Calculated properties

formula & space group & method & result \\
\hline
BaSr$_{2}$Pd$_{2}$ & P4/mbm & r2SCAN meta-GGA & quadrupole coupling size (Sr) 48.3 MHz; highest NQR line (Sr) 8.06 MHz; field gradient Vzz (Pd) -7.55 ×10²¹ V/m²; field gradient's asymmetry (Pd) 0.90; quadrupole coupling size (Pd) 120 MHz; highest NQR line (Pd) 32.4 MHz \\
C$_{2}$H$_{10}$AlN & P2$_{1}$/c & r2SCAN+rVV10 & quadrupole coupling size (Al) 13.0 MHz; highest NQR line (Al) 3.57 MHz \\